Relaxed structures from a DFT study of these cases:
- W on Ga's site with added H near the interface of amorphous HfO2 on amorphous InGaZnO4
- W on Ga's site near the interface of amorphous HfO2 on amorphous InGaZnO4

They can include metastable forms and reference structures, such as a clean host or a free molecule. Learned potentials proposed many of the starting structures, and made any amorphous part.

A periodic cell (Ga19HHf40In20O160WZn20, charge -1, net moment 1 μB), relaxed in r2SCAN:
261
Lattice="11 0 0 0 11 0 0 0 26.3517" pbc="T T T"
O 7.828 1.044 0.036
O 6.015 8.372 0.072
In 1.702 9.283 0.224
O 5.133 0.072 0.421
O 4.357 5.691 0.389
O 3.423 8.249 0.636
Ga 0.808 4.322 0.709
O 10.274 5.53 0.811
In 9.496 2.156 0.912
Zn 5.194 2.013 1.008
O 0.241 7.887 1.086
O 7.552 9.779 1.506
Zn 6.958 7.53 1.602
O 7.15 5.451 1.694
In 4.816 9.569 1.811
In 9.653 9.58 1.845
O 0.716 10.257 1.804
In 1.832 1.025 1.902
O 0.673 2.814 1.947
O 1.802 5.351 1.952
Zn 7.251 0.602 2.081
O 3.607 2.146 2.171
Ga 8.965 5.513 2.231
In 3.634 6.577 2.182
O 8.797 7.483 2.212
O 6.599 2.429 2.335
Ga 0.67 6.772 2.496
O 9.265 0.768 2.564
O 9.185 3.648 2.654
O 5.333 7.759 2.771
O 3.167 10.431 2.807
Zn 2.933 3.767 2.915
Zn 6.185 4.226 2.931
O 2.009 7.82 3.126
O 4.479 4.913 3.394
O 5.806 10.87 3.373
O 10.429 5.94 3.6
Ga 1.587 9.599 3.577
Zn 4.186 0.929 3.704
In 0.085 3.842 3.791
Zn 8.081 2.505 3.864
O 10.336 9.291 3.907
O 1.195 0.586 4.048
O 7.675 6.03 4.479
In 9.112 7.631 4.498
In 10.159 0.388 4.566
O 1.975 4.007 4.586
In 5.761 7.239 4.757
Ga 6.803 10.43 4.831
O 7.29 8.707 4.944
O 6.726 3.382 5.015
O 3.65 6.782 5.003
O 8.115 0.794 5.109
O 10.221 2.606 5.204
O 3.7 1.698 5.381
In 3.719 4.745 5.547
O 2.006 9.383 5.453
Ga 7.287 4.902 5.893
In 1.97 0.661 6.059
Zn 5.35 2.299 6.066
Ga 2.976 7.98 6.168
O 5.96 0.172 6.313
O 5.711 5.747 6.37
O 9.966 7.533 6.44
O 10.96 10.793 6.479
O 4.737 8.54 6.685
Zn 0.381 8.848 6.706
Ga 10.678 3.061 6.935
Ga 7.747 1.105 6.979
O 0.135 4.778 7.378
O 8.335 5.009 7.429
Ga 4.826 10.225 7.394
Ga 9.84 6.103 7.535
O 1.844 7.441 7.52
O 3.342 4.396 7.603
O 1.002 1.926 7.665
O 6.475 2.332 7.674
Zn 5.666 7.135 7.737
O 3.092 10.774 7.671
O 9.188 2.249 7.767
O 8.467 10.615 7.769
Zn 1.83 5.553 8.02
In 10.345 0.43 8.421
In 7.825 3.544 8.939
O 7.159 7.633 8.852
O 0.578 9.538 8.855
Zn 2.14 2.242 9.146
O 5.577 10.498 9.063
Ga 4.278 4.517 9.248
O 4.568 6.458 9.203
Ga 2.364 10.006 9.189
Zn 5.543 1.474 9.34
O 10.266 6.63 9.322
In 7.598 9.577 9.361
O 4.008 2.64 9.631
O 3.628 8.867 9.909
O 6.13 4.551 9.997
Ga 0.133 8.129 9.956
O 2.502 5.302 10.095
O 2.291 0.411 10.336
O 7.079 2.112 10.318
O 10.075 0.946 10.421
Ga 3.247 7.06 10.444
In 6.356 6.61 10.53
O 9.073 4.008 10.627
Ga 9.708 5.71 10.853
Ga 4.872 9.881 10.854
O 1.438 2.678 10.964
O 1.555 7.757 11.085
O 9.865 8.82 11.127
In 8.136 0.534 11.204
Zn 0.686 0.739 11.454
O 6.164 8.685 11.493
O 5.14 0.507 11.575
In 3.509 1.766 11.643
Ga 1.791 4.34 11.614
O 8.23 6.506 11.63
H 10.481 9.401 11.698
Zn 6.712 3.351 11.756
O 0.137 5.258 11.93
O 4.54 6.664 11.889
O 3.597 3.863 12.174
In 9.824 3.145 12.426
In 8.211 8.544 12.487
O 0.539 10.004 12.588
O 3.307 9.163 12.694
O 7.967 2.102 12.853
Ga 4.358 5.242 13.033
W 1.622 8.395 13.037
O 8.4 10.53 13.1
O 10.929 1.579 13.201
O 6.191 4.548 13.174
Zn 5.343 8.046 13.239
O 2.89 0.991 13.501
O 10.976 7.533 13.463
O 1.373 3.909 13.568
Zn 7.851 5.8 13.669
O 2.369 6.61 13.66
O 9.486 4.613 13.943
O 7.142 7.558 13.896
Zn 10.341 10.758 13.866
Hf 0.471 5.666 14.151
Zn 3.445 10.297 14.358
Hf 1.543 2.104 14.452
Hf 7.652 0.936 14.639
O 4.404 5.507 14.887
O 4.615 8.436 14.964
O 1.913 8.824 15.02
O 5.826 2.179 15.078
Hf 5.851 4.181 15.325
O 9.289 0.001 15.448
O 6.544 10.596 15.548
O 0.912 0.373 15.67
O 7.439 5.258 15.688
Hf 3.213 7.093 15.712
O 8.585 2.41 15.753
O 2.958 2.716 15.841
O 10.308 6.028 15.826
O 0.215 2.916 15.852
O 1.747 5.555 15.987
Hf 9.273 4.3 16.131
O 3.97 10.72 16.173
Hf 4.555 1.52 16.568
Hf 5.654 9.187 16.624
Hf 10.223 1.288 16.686
Hf 1.022 9.659 16.826
O 7.232 7.987 17.063
O 5.453 4.106 17.248
O 10.531 8.209 17.173
O 2.079 7.829 17.309
Hf 1.795 3.479 17.413
O 4.544 7.423 17.363
Hf 0.486 6.408 17.485
O 10.836 4.331 17.66
O 8.329 4.662 17.922
O 10.429 10.608 17.88
Hf 6.828 6.043 18.01
O 5.817 1.417 18.071
Hf 8.841 8.743 18.199
O 2.24 10.284 18.234
O 3.439 2.394 18.293
O 0.99 1.935 18.388
O 9.285 1.979 18.354
O 2.055 5.199 18.617
O 5.121 9.751 18.589
O 7.87 10.437 18.602
Hf 3.391 8.527 18.981
Hf 5.219 3.255 19.18
O 8.051 7.127 19.214
Hf 9.778 3.773 19.326
O 10.511 6.122 19.341
O 5.733 5.359 19.512
Hf 2.482 0.871 19.623
Hf 9.539 0.415 19.681
Hf 6.204 0.171 19.776
O 1.532 7.828 19.778
O 9.844 8.976 19.988
O 6.811 2.564 20.189
O 4.498 1.272 20.348
Hf 1.307 5.799 20.412
O 8.541 4.761 20.494
O 0.445 0.204 20.552
O 4.173 7.586 20.567
O 2.92 9.974 20.565
O 0.375 4.019 20.691
O 9.614 2.211 20.816
O 4.137 3.859 20.776
Hf 9.184 6.64 20.94
O 7.989 0.186 20.971
Hf 0.658 9.167 21.087
O 2.208 2.021 21.311
O 5.909 9.873 21.457
Hf 4.592 5.753 21.558
Hf 7.514 3.546 21.791
O 0.057 7.004 21.793
Hf 0.328 2.234 21.887
O 7.869 7.812 21.868
O 2.484 5.961 22
O 6.436 5.224 22.194
Hf 4.084 9.232 22.233
Hf 4.069 2.343 22.298
Hf 7.833 9.764 22.422
O 10.025 9.56 22.549
O 1.997 8.707 22.585
O 3.96 0.223 22.807
O 8.851 5.533 22.827
O 6.088 2.445 22.87
O 5.001 7.376 23.038
O 4.074 4.297 23.185
O 8.641 2.862 23.339
O 0.56 0.794 23.423
O 0.348 3.393 23.508
Hf 7.178 6.697 23.54
Hf 1.45 6.983 23.482
O 8.46 0.05 24.023
O 7.168 8.729 24.105
O 3.201 2.116 24.254
Hf 9.606 4.415 24.411
Hf 10.343 10.402 24.394
O 6.066 0.298 24.524
O 3.903 9.259 24.47
Hf 7.204 2.019 24.628
O 0.015 6.015 24.588
O 2.883 6.343 24.699
Hf 4.065 0.237 24.846
O 5.828 5.81 24.83
O 0.551 8.605 24.87
Hf 1.145 2.04 24.989
Hf 3.929 4.338 25.153
O 8.429 6.328 25.206
Hf 4.536 7.413 25.294
O 5.491 3.031 25.7
O 8.143 3.627 25.665
Hf 7.205 10.018 25.778
O 10.741 0.774 25.892
O 10.68 3.296 25.897
Hf 10.087 7.253 25.894
O 9.246 9.226 25.905
O 2.186 3.682 25.973
O 2.327 0.376 26.069
Zn 6.753 4.866 26.268

A periodic cell (Ga19HHf40In20O160WZn20), relaxed in r2SCAN:
261
Lattice="11 0 0 0 11 0 0 0 26.3517" pbc="T T T"
O 7.886 1.068 0.054
O 6.047 8.381 0.102
In 1.717 9.297 0.25
O 4.379 5.692 0.416
O 5.179 0.077 0.461
Ga 0.825 4.333 0.71
O 3.438 8.255 0.656
O 10.314 5.561 0.826
In 9.559 2.119 0.94
Zn 5.231 2.024 1.018
O 0.199 7.928 1.128
O 7.599 9.787 1.523
Zn 6.95 7.484 1.607
O 7.153 5.411 1.701
In 4.836 9.563 1.832
O 0.738 10.271 1.848
In 1.866 1.031 1.918
In 9.673 9.548 1.873
O 0.707 2.823 1.966
O 1.809 5.357 1.978
Zn 7.269 0.6 2.097
O 3.633 2.157 2.191
Ga 8.977 5.497 2.206
In 3.632 6.574 2.191
O 8.76 7.448 2.294
O 6.606 2.412 2.385
Ga 0.656 6.777 2.508
O 9.276 0.786 2.624
O 9.196 3.642 2.642
O 5.33 7.736 2.791
O 3.192 10.45 2.831
Zn 2.944 3.771 2.922
Zn 6.197 4.206 2.978
O 2.004 7.824 3.13
O 5.82 10.853 3.393
O 4.488 4.888 3.477
O 10.43 5.918 3.615
Ga 1.616 9.612 3.586
Zn 4.225 0.951 3.72
In 0.077 3.836 3.788
Zn 8.129 2.469 3.906
O 10.315 9.265 3.93
O 1.195 0.612 4.082
In 9.08 7.594 4.525
In 10.159 0.351 4.598
O 1.962 4.004 4.589
O 7.615 5.99 4.564
In 5.74 7.179 4.775
Ga 6.79 10.382 4.861
O 6.727 3.318 5.039
O 3.634 6.783 4.998
O 7.251 8.654 4.967
O 8.117 0.716 5.175
O 10.147 2.627 5.177
O 3.708 1.786 5.377
O 2.056 9.433 5.442
In 3.619 4.774 5.599
Ga 7.226 4.832 5.951
In 1.991 0.643 6.074
Zn 5.396 2.182 6.093
Ga 2.979 8.007 6.152
O 5.909 0.12 6.319
O 5.602 5.621 6.401
O 9.918 7.504 6.456
O 10.953 10.743 6.492
O 4.733 8.509 6.696
Zn 0.361 8.8 6.771
Ga 10.608 3.054 6.923
Ga 7.707 1.005 7.053
O 0.075 4.767 7.389
O 8.307 4.949 7.449
O 1.793 7.434 7.416
Ga 4.815 10.173 7.478
O 0.993 1.949 7.57
O 3.191 4.355 7.648
Ga 9.774 6.104 7.592
O 6.467 2.275 7.708
Zn 5.669 7.096 7.736
O 3.083 10.806 7.722
O 9.162 2.192 7.751
O 8.405 10.539 7.899
Zn 1.712 5.639 8.125
In 10.297 0.361 8.41
Zn 2.216 2.695 8.809
O 7.218 7.487 8.786
O 0.546 9.521 8.864
In 7.827 3.483 8.978
O 5.606 10.448 9.087
O 4.529 6.463 9.161
Ga 4.303 4.571 9.253
O 10.341 6.625 9.335
Ga 2.295 10.078 9.25
Zn 5.502 1.381 9.434
In 7.558 9.405 9.475
O 4.017 2.689 9.567
O 3.556 8.876 9.86
O 6.135 4.578 9.969
O 2.438 5.413 10.083
Ga 10.936 8.274 10.1
O 9.857 0.938 10.338
O 7.007 2.152 10.375
O 2.117 0.325 10.534
Ga 3.245 7.112 10.451
O 9.148 3.962 10.603
In 6.388 6.626 10.557
O 1.428 2.839 10.677
Ga 9.7 5.694 10.83
O 9.379 8.92 10.766
Ga 4.705 9.815 11.059
Zn 0.497 1.162 11.195
O 1.457 7.853 11.172
In 7.982 0.53 11.277
O 6.249 8.735 11.279
O 5.035 0.575 11.46
In 3.363 1.8 11.527
Ga 1.72 4.402 11.594
O 8.231 6.42 11.681
Zn 6.512 3.389 11.758
O 4.589 6.661 11.821
O 0.136 5.374 11.924
O 3.499 3.881 12.148
In 9.61 3.182 12.534
O 3.692 9.163 12.641
In 8.61 8.436 12.666
H 1.322 10.641 12.803
O 7.789 2.113 12.914
O 0.608 9.97 12.854
Ga 4.179 5.315 13.038
O 10.794 1.565 13.083
W 1.485 8.174 13.117
O 8.234 10.523 13.142
O 6.095 4.582 13.179
Zn 5.388 8.133 13.173
O 2.647 0.955 13.348
O 2.443 6.369 13.39
O 10.601 7.654 13.373
O 1.201 3.862 13.546
Zn 7.722 5.83 13.679
Zn 10.133 10.806 13.842
O 9.424 4.682 13.947
O 7.128 7.658 13.858
Hf 0.459 5.788 14.058
Zn 3.49 10.285 14.182
Hf 1.434 2.103 14.443
Hf 7.417 0.95 14.646
O 4.383 5.393 14.918
O 1.911 8.614 14.887
O 5.631 2.166 15.027
O 4.646 8.424 15.053
Hf 5.868 4.135 15.327
O 0.647 0.3 15.498
O 8.94 10.902 15.5
O 8.415 2.431 15.671
O 7.436 5.277 15.691
O 6.054 10.789 15.68
O 2.85 2.595 15.848
O 10.33 6.071 15.821
Hf 3.46 6.993 15.829
O 0.069 2.81 15.884
O 1.798 5.699 15.905
O 3.323 10.729 16.047
Hf 9.309 4.318 16.099
Hf 4.486 1.283 16.512
Hf 9.998 1.184 16.579
Hf 5.838 9.004 16.635
Hf 1.287 9.799 16.764
O 7.506 8.04 16.935
O 10.792 8.312 17.141
O 5.521 4.098 17.265
O 4.983 7.083 17.25
O 2.406 7.952 17.341
Hf 0.598 6.458 17.41
Hf 1.803 3.439 17.46
O 10.924 4.396 17.599
O 8.398 4.635 17.891
O 10.535 10.668 17.852
O 5.787 1.352 18.043
Hf 6.843 6.016 17.981
Hf 9.023 8.769 18.154
O 9.32 1.999 18.3
O 3.464 2.337 18.267
O 2.251 10.418 18.361
O 5.161 9.679 18.461
O 2.131 5.212 18.576
O 7.967 10.432 18.566
O 1.01 2.144 18.707
Hf 5.253 3.207 19.136
Hf 3.413 8.66 19.131
O 8.111 7.166 19.155
Hf 9.88 3.784 19.264
O 10.584 6.169 19.288
O 5.826 5.307 19.536
Hf 9.643 0.449 19.658
Hf 2.528 0.964 19.708
Hf 6.308 0.212 19.754
O 1.581 7.875 19.795
O 9.926 9.009 19.984
O 6.853 2.478 20.154
O 4.544 1.271 20.367
O 8.609 4.752 20.447
Hf 1.362 5.832 20.377
O 0.489 0.223 20.626
O 4.254 7.589 20.578
O 3.004 10.003 20.636
O 0.397 4.097 20.746
O 9.665 2.244 20.765
O 4.2 3.836 20.765
O 8.081 0.179 20.943
Hf 9.225 6.639 20.881
Hf 0.677 9.18 21.133
O 2.254 2.059 21.427
O 5.967 9.899 21.429
Hf 4.668 5.725 21.533
Hf 7.594 3.521 21.731
O 0.099 7.023 21.777
Hf 0.348 2.29 21.903
O 7.928 7.813 21.857
O 2.545 5.96 21.974
O 6.503 5.203 22.194
Hf 4.141 2.353 22.324
Hf 4.167 9.241 22.292
Hf 7.885 9.761 22.403
O 2.068 8.702 22.608
O 10.069 9.552 22.581
O 4.032 0.236 22.85
O 8.904 5.535 22.804
O 6.18 2.446 22.867
O 5.068 7.379 23.05
O 4.141 4.297 23.185
O 8.755 2.841 23.264
O 0.573 0.828 23.451
O 0.419 3.425 23.541
Hf 7.222 6.697 23.531
Hf 1.515 6.963 23.452
O 8.5 0.09 24.017
O 7.208 8.753 24.099
O 3.261 2.138 24.302
Hf 9.658 4.43 24.365
Hf 10.38 10.422 24.412
O 3.977 9.27 24.5
O 6.112 0.321 24.567
Hf 7.318 1.997 24.58
O 0.077 6.021 24.587
O 2.937 6.338 24.696
Hf 4.117 0.254 24.886
O 5.875 5.827 24.855
O 0.596 8.627 24.891
Hf 1.186 2.056 25.007
Hf 3.96 4.335 25.156
O 8.487 6.37 25.184
Hf 4.578 7.409 25.307
O 8.157 3.659 25.556
O 5.525 3.062 25.741
Hf 7.243 10.021 25.792
O 10.8 0.772 25.934
O 10.691 3.299 25.918
Hf 10.136 7.269 25.863
O 9.277 9.243 25.907
O 2.212 3.701 25.994
O 2.373 0.38 26.108
Zn 6.743 4.797 26.277

A periodic cell (Ga19HHf40In20O160WZn20, charge +1, net moment 1 μB), relaxed in r2SCAN:
261
Lattice="11 0 0 0 11 0 0 0 26.3517" pbc="T T T"
O 7.918 1.066 0.065
O 6.076 8.379 0.102
In 1.743 9.278 0.274
O 4.414 5.699 0.436
O 5.201 0.09 0.494
Ga 0.825 4.329 0.724
O 3.471 8.249 0.682
O 10.314 5.549 0.839
Zn 5.254 2.039 1.049
In 9.588 2.109 0.962
O 0.221 7.914 1.129
O 7.613 9.784 1.524
Zn 6.981 7.484 1.605
O 7.179 5.409 1.688
In 1.878 1.027 1.928
In 4.862 9.565 1.853
In 9.691 9.55 1.876
O 0.754 10.262 1.854
O 0.712 2.821 1.98
O 1.83 5.359 1.971
Zn 7.289 0.599 2.097
O 3.643 2.156 2.197
Ga 8.99 5.493 2.236
In 3.653 6.584 2.222
O 8.792 7.451 2.281
O 6.623 2.409 2.418
Ga 0.676 6.769 2.508
O 9.297 0.761 2.621
O 9.207 3.635 2.674
O 5.373 7.737 2.787
O 3.206 10.443 2.841
Zn 2.946 3.768 2.914
Zn 6.219 4.221 2.965
O 2.015 7.823 3.132
O 5.841 10.852 3.406
O 4.503 4.883 3.464
O 10.452 5.918 3.621
Ga 1.617 9.608 3.586
Zn 4.242 0.945 3.719
In 0.1 3.839 3.808
Zn 8.116 2.486 3.927
O 10.35 9.271 3.931
O 1.205 0.626 4.073
O 7.669 6.004 4.53
In 9.124 7.606 4.521
In 10.167 0.368 4.59
O 1.99 4.044 4.586
In 5.801 7.233 4.774
Ga 6.816 10.408 4.876
O 3.693 6.842 4.953
O 7.308 8.688 4.973
O 6.723 3.361 5.055
O 8.125 0.759 5.173
O 10.192 2.621 5.196
O 3.72 1.785 5.361
O 2.054 9.436 5.438
In 3.678 4.83 5.543
Ga 7.264 4.877 5.94
In 1.998 0.67 6.052
Zn 5.38 2.223 6.097
Ga 3.018 8.031 6.135
O 5.931 0.146 6.335
O 5.669 5.717 6.379
O 9.953 7.506 6.453
O 10.959 10.746 6.469
O 4.759 8.55 6.703
Zn 0.399 8.799 6.732
Ga 10.638 3.048 6.944
Ga 7.693 1.04 7.056
O 0.104 4.767 7.37
O 1.839 7.427 7.393
O 8.324 4.982 7.451
Ga 4.835 10.21 7.49
O 1.008 1.934 7.59
O 3.323 4.419 7.555
Ga 9.816 6.104 7.582
O 9.156 2.215 7.741
O 6.442 2.31 7.708
Zn 5.687 7.141 7.747
O 3.089 10.805 7.669
O 8.373 10.553 7.878
Zn 1.778 5.587 8.019
In 10.28 0.347 8.364
O 7.188 7.577 8.844
O 0.549 9.518 8.832
Zn 2.166 2.321 9.04
In 7.813 3.501 8.957
O 5.54 10.519 9.145
Ga 4.304 4.577 9.186
O 4.539 6.492 9.173
Ga 2.294 10.074 9.185
O 10.321 6.626 9.334
Zn 5.463 1.453 9.469
In 7.564 9.479 9.539
O 3.979 2.742 9.645
O 3.543 8.913 9.861
O 6.125 4.599 9.951
O 2.419 5.438 10.011
Ga 10.947 8.266 10.068
O 2.177 0.512 10.289
O 9.912 0.944 10.279
O 7.021 2.139 10.349
Ga 3.226 7.131 10.411
O 9.074 4.005 10.606
In 6.345 6.66 10.564
O 1.368 2.84 10.808
Ga 9.642 5.73 10.823
O 9.44 8.906 10.818
Ga 4.689 9.896 11.009
O 1.475 7.897 11.111
Zn 0.522 1.05 11.213
In 8.074 0.532 11.272
O 6.139 8.762 11.361
Ga 1.683 4.495 11.484
O 4.962 0.611 11.595
In 3.337 1.883 11.682
Zn 6.583 3.403 11.718
O 8.188 6.469 11.684
O 4.535 6.685 11.846
O 0.072 5.321 11.934
O 3.336 3.954 12.248
In 9.65 3.242 12.514
O 3.499 9.229 12.648
In 8.661 8.419 12.699
O 0.792 10.136 12.705
O 7.834 2.09 12.847
H 1.505 10.822 12.902
O 10.765 1.581 12.977
Ga 4.199 5.321 13.048
W 1.627 8.338 13.049
O 6.071 4.548 13.16
Zn 5.384 8.177 13.159
O 8.398 10.497 13.198
O 2.293 6.484 13.307
O 10.77 7.682 13.349
O 2.499 1 13.42
Zn 7.6 5.853 13.706
O 1.014 3.889 13.769
Zn 10.209 10.831 13.76
O 9.284 4.76 13.904
O 7.141 7.699 13.892
Hf 0.382 5.775 14.101
Zn 3.593 10.375 14.265
Hf 7.148 1.044 14.541
Hf 1.187 2.086 14.54
O 5.268 2.087 14.715
O 4.406 5.437 14.889
O 1.888 8.684 14.858
O 4.621 8.513 14.989
Hf 5.846 3.956 15.295
O 0.36 0.167 15.434
O 7.649 2.766 15.531
O 10.366 2.576 15.555
O 5.749 10.827 15.574
O 8.415 0.067 15.703
O 7.259 5.346 15.832
O 1.767 5.905 15.77
O 10.255 5.993 15.827
Hf 3.515 7.038 15.799
O 2.457 2.536 16.025
Hf 9.187 4.23 16.003
O 3.101 10.832 16.087
Hf 4.419 1.355 16.518
Hf 9.783 0.987 16.643
Hf 5.876 9.046 16.626
Hf 1.335 9.793 16.781
O 7.595 8.167 16.921
O 4.91 3.478 16.964
O 10.82 8.257 17.139
O 5.064 7.16 17.162
O 2.455 7.971 17.333
O 0.1 4.202 17.416
Hf 0.596 6.386 17.355
Hf 1.981 3.412 17.769
O 8.601 4.685 17.85
Hf 7.091 6.111 17.821
O 10.581 10.622 17.895
O 5.791 1.235 18.027
Hf 9.114 8.812 18.182
O 9.319 1.996 18.303
O 3.43 2.094 18.419
O 2.234 10.349 18.448
O 5.207 9.616 18.474
O 2.2 5.297 18.563
O 8.05 10.487 18.605
O 6.015 4.974 18.936
O 0.981 2.199 18.965
Hf 5.308 3.09 19.072
O 8.244 7.183 19.137
Hf 3.464 8.566 19.117
Hf 10.044 3.759 19.208
O 10.657 6.054 19.247
Hf 9.687 0.457 19.736
Hf 6.347 0.179 19.789
Hf 2.567 0.833 19.834
O 1.573 7.907 19.809
O 9.954 9.076 20.024
O 6.902 2.384 20.137
O 8.685 4.684 20.389
Hf 1.445 5.908 20.389
O 4.168 7.205 20.379
O 4.612 1.21 20.457
O 0.551 0.198 20.708
O 4.348 3.848 20.741
O 3.151 9.91 20.67
O 9.72 2.26 20.775
O 0.479 4.147 20.776
Hf 9.272 6.55 20.875
O 8.123 0.167 21.006
Hf 0.677 9.158 21.182
O 6.004 9.822 21.443
O 2.333 2.058 21.491
Hf 7.655 3.485 21.681
Hf 4.579 5.68 21.721
O 0.111 7.023 21.766
O 7.996 7.762 21.846
Hf 0.419 2.337 21.9
O 6.524 5.211 22.073
O 2.487 5.89 22.089
Hf 4.209 2.336 22.343
Hf 4.198 9.297 22.383
Hf 7.938 9.704 22.414
O 2.106 8.687 22.636
O 10.1 9.512 22.627
O 8.913 5.475 22.776
O 4.08 0.244 22.903
O 6.235 2.459 22.876
O 5.042 7.381 23.029
O 8.803 2.812 23.245
O 4.141 4.263 23.236
O 0.59 0.836 23.469
Hf 7.247 6.662 23.498
Hf 1.512 6.968 23.517
O 0.461 3.431 23.561
O 8.524 0.06 24.035
O 7.216 8.717 24.088
O 3.296 2.125 24.344
Hf 9.679 4.404 24.361
Hf 10.413 10.422 24.436
O 6.139 0.32 24.59
Hf 7.377 1.971 24.565
O 0.07 6.014 24.605
O 4.001 9.285 24.554
O 2.946 6.351 24.739
O 5.879 5.82 24.825
O 0.614 8.617 24.917
Hf 4.147 0.276 24.959
Hf 1.209 2.047 25.02
Hf 3.971 4.323 25.22
O 8.495 6.346 25.155
Hf 4.603 7.408 25.337
O 8.166 3.647 25.53
O 5.533 3.076 25.781
Hf 7.273 10.011 25.794
O 10.701 3.288 25.925
Hf 10.128 7.255 25.885
O 9.291 9.23 25.916
O 10.827 0.764 25.958
O 2.224 3.693 26.027
O 2.389 0.369 26.14
Zn 6.773 4.8 26.258
